DFT results

As on Si's site in beta-Si3N4 (space group P63/m) (net spin 1 μB at charge 0 and 0 μB at charge -1, in a metastable form at charge 0) was studied in DD-r2SCAN (remark: it has rearranged away from the named sites; one charge is never the lowest (negative U)), where its ΔQ (0/-1) equals 1.06 amu^½ Å and its maximum atomic displacement between charge states 0 and -1 equals 0.11 Å.
Within DD-r2SCAN, a Zr dopant on a Si site (Zr_Si) in alpha-quartz O2Si (net spin moment: 0 μB for charge 0, 1 μB for charge -1) (remark: the same atoms are lower as another defect) is found to have a ΔQ (0/-1) of 4.79 amu^½ Å and a maximum atomic displacement between charge states 0 and -1 of 0.54 Å.
A Bi dopant on a Hf site (Bi_Hf) in m-HfO2 (net spin moment: 1 μB for charge 0, 0 μB for charge -1) was studied in HSE06 (remark: one charge is never the lowest (negative U)), where its ΔQ (0/-1) equals 1.42 amu^½ Å and its maximum atomic displacement between charge states 0 and -1 equals 0.12 Å.
Within HISS, As on the Ga site (As_Ga) in AsGa (net spin moment: 0 μB for charge +2, 1 μB for charge +1) is found to have a ΔQ (+2/+1) of 1.81 amu^½ Å and a maximum atomic displacement between charge states +2 and +1 of 0.08 Å.
A P dopant on an O site (P_O) in alpha-Al2O3 (space group R-3c, no. 167) (net spin moment: 0 μB for charge +7, 1 μB for charge +6) was studied in DD-r2SCAN (remark: it has rearranged away from the named sites; one charge is never the lowest (negative U); the same atoms are lower as another defect; an unsure charge correction), where its ΔQ (+7/+6) equals 2.32 amu^½ Å and its maximum atomic displacement between charge states +7 and +6 equals 0.26 Å.
Within HSE06, a Pt dopant on a Ga site (Pt_Ga) in GaN (net spin moment: 2 μB for charge +1, 3 μB for charge 0) is found to have a ΔQ (+1/0) of 1.72 amu^½ Å and a maximum atomic displacement between charge states +1 and 0 of 0.18 Å.
Within r2SCAN, a B–vacancy defect pair (B_Ge–V_Si) in zinc-blende GeSi (ordered alloy, total magnetic moment 0 μB for q = +1 and 1 μB for q = 0) (remark: one charge would lose its carrier to a band) is found to have a ΔQ (+1/0) of 2.58 amu^½ Å and a maximum atomic displacement between charge states +1 and 0 of 0.17 Å.
Within HISS, a Si dopant on a P site (Si_P) in InP (net spin moment: 1 μB for charge 0, 0 μB for charge -1) is found to have a ΔQ (0/-1) of 2.43 amu^½ Å and a maximum atomic displacement between charge states 0 and -1 of 0.13 Å.
a Ga dangling bond (backed by two As and one O) near the interface of Al2O3 on Ga-terminated GaAs(001) (0.7 Å into the GaAs from interface 1, the upper cation-terminated (001) face of GaAs against Al2O3) was studied in HSE06 (remark: one site in one model; this method failed its lab check on Si and SiC; includes rebonding), where its ΔQ (+1/-1) equals 15.7 amu^½ Å.
A Be–vacancy defect pair (Be_Al–V_Al) in AlN (total spin moment of 1 μB in the +1 charge state and 0 μB in the 0 charge state, with a metastable structure in the +1 charge state) was studied in HISS (remark: the same atoms are lower as another defect; may be a broken-symmetry spin state; the spin is unsure), where its ΔQ (+1/0) equals 2.06 amu^½ Å and its maximum atomic displacement between charge states +1 and 0 equals 0.46 Å.
interstitial H near the HfO2/Si(001) interface (depth 3.7 Å in Si at interface 1 (top (001) Si face against HfO2), bonded to 2 Si in charge state +1 and to 1 Si in charge state -1) was studied in HSE06 (remark: one site in one model; its depth differs with its charge; this method missed its lab check; includes rebonding), where its ΔQ (+1/-1) equals 6.9 amu^½ Å.
Within HSE06, near-interface Zn_Hf in an a-HfO2/a-In3GaZn2O8 stack (a-HfO2 side, 5.8 Å from interface 2, site with 6 O nearest neighbors) (remark: one site in one model; a metastable level; this method missed its lab check; includes rebonding) is found to have a ΔQ (0/-1) of 10.1 amu^½ Å.
Within HSE06, near-interface In_Hf in an a-HfO2/a-InGaZn4O7 stack (a-HfO2 side, 0.7 Å from interface 1, site with 5 O nearest neighbors) (remark: one site in one model; this method missed its lab check; includes rebonding) is found to have a ΔQ (+1/-1) of 15.9 amu^½ Å.
Within HSE06, H_i near the m-HfO2(001)/a-SiO2 interface (distance to interface 1 = 1.6 Å, in a-SiO2, CN(O) = 1 at q = +1, CN(Si) = 1 at q = -1) (remark: one site in one model; includes a wider rearrangement of the stack; this method missed its lab check; includes rebonding) is found to have a ΔQ (+1/-1) of 10.0 amu^½ Å.
Within HSE06, the B interstitial (B_i) in 4H-CSi (space group P63mc, no. 186) (net spin moment: 1 μB for charge +2, 0 μB for charge +1) is found to have a ΔQ (+2/+1) of 1.00 amu^½ Å and a maximum atomic displacement between charge states +2 and +1 of 0.17 Å.
Within HSE06, interstitial O near the interface of amorphous Al2O3 on amorphous InGa3Zn2O8 (1.2 Å into the amorphous Al2O3 from interface 2, bonded to 1 Ga + 1 O + 1 Zn at charge +2, bonded to 2 Al + 1 Zn at charge -2) (remark: one site in one model; the glass itself may hold the carrier; includes a wider rearrangement of the stack; not converged with the cell's size; this method missed its lab check; includes rebonding) is found to have a ΔQ (0/-2) of 12.8 amu^½ Å.
Within DD-r2SCAN, a Hf–vacancy defect pair (Hf_In–V_O) in GaInO4Zn (space group P2/m, no. 10) (ordered cation arrangement, In site coordinated by 6 O (mean bond 2.19 Å), O site coordinated by 1 Ga + 3 In (mean bond 2.15 Å), magnetization 0 μB in the +3 charge state and 1 μB in the +2 charge state) (remark: one charge is never the lowest (negative U); the pair isn't bound at some charges) is found to have a ΔQ (+3/+2) of 4.20 amu^½ Å and a maximum atomic displacement between charge states +3 and +2 of 0.21 Å.
Within DD-r2SCAN, a substitutional Cr dopant (Cr_Ge) in Ge (net spin moment: 3 μB for charge -1, 4 μB for charge -2) (remark: one charge would lose its carrier to a band; this level is far from its measurements) is found to have a ΔQ (-1/-2) of 2.96 amu^½ Å and a maximum atomic displacement between charge states -1 and -2 of 0.15 Å.
An In dopant on a Zr site (In_Zr) in m-O2Zr (net spin moment: 1 μB for charge 0, 0 μB for charge -1) was studied in HISS (remark: the same atoms are lower as another defect), where its ΔQ (0/-1) equals 2.87 amu^½ Å and its maximum atomic displacement between charge states 0 and -1 equals 0.18 Å.
A Te–vacancy defect pair (Te_Si–V_Si) in Si (net spin moment: 1 μB for charge -1, 0 μB for charge -2) was studied in HSE06 (remark: it has rearranged away from the named sites), where its ΔQ (-1/-2) equals 9.75 amu^½ Å and its maximum atomic displacement between charge states -1 and -2 equals 0.79 Å.
hydrogen interstitial near the interface of nitrided SiO2 on polar 4H-SiC surfaces (in amorphous SiO2, 3.5 Å from interface 1 (nitrided SiO2 on Si-face 4H-SiC(0001)), bonded to 1 O for q = +1 and 1 Si for q = -1) was studied in HSE06 (remark: one site in one model; its depth differs with its charge; this method missed its lab check; includes rebonding), where its ΔQ (+1/-1) equals 5.4 amu^½ Å.
Within HSE06, oxygen vacancy (V_O) close to the interface between amorphous HfO2 and amorphous In2O3 (a-In2O3 side, 1.6 Å from interface 2, site with 4 In nearest neighbors) (remark: one site in one model; one charge is only metastable; a nearby site is lower; a lower state of another sort isn't counted; not converged with the cell's size; a lower structure may be missing; this method missed its lab check; includes rebonding) is found to have a ΔQ (+2/0) of 19.3 amu^½ Å.
Within HSE06, an N dangling bond (backed by two Si and one Ga) near the interface of Si3N4 on the polar faces of Al0.25Ga0.75N (1.1 Å into the amorphous Si3N4 from interface 1, the metal face, (0001), of Al0.25Ga0.75N against Si3N4) (remark: one site in one model; this method missed its lab check; includes rebonding) is found to have a ΔQ (+1/0) of 3.7 amu^½ Å.
Within HSE06, interstitial H near the interface of Hf0.5Zr0.5O2/SiO2 on Si(001) (2.8 Å into the amorphous SiO2 from interface 3, the second interface of SiO2 with Hf0.5Zr0.5O2, bonded to 1 O at charge +1, bonded to 1 Si at charge -1) (remark: one site in one model; includes a wider rearrangement of the stack; this method missed its lab check; includes rebonding) is found to have a ΔQ (+1/-1) of 20.6 amu^½ Å.
Within HSE06, interstitial O near the interface of amorphous Al2O3 on amorphous InGaZn4O7 (0.6 Å into the amorphous InGaZn4O7 from interface 2, bonded to 1 In + 1 O + 1 Zn at charge 0, bonded to 1 Al + 2 In + 1 Zn at charge -2) (remark: one site in one model; a metastable level; the glass itself may hold the carrier; not converged with the cell's size; this method missed its lab check; includes rebonding) is found to have a ΔQ (0/-1) of 12.7 amu^½ Å.
interstitial O near the interface of SiO2 on Si(110) (0.3 Å into the Si from interface 1, bonded to 3 Si at charge +2, bonded to 2 Si at charge 0) was studied in HSE06 (remark: one site in one model; a metastable level; its depth differs with its charge; this method missed its lab check; includes rebonding), where its ΔQ (+2/+1) equals 5.7 amu^½ Å.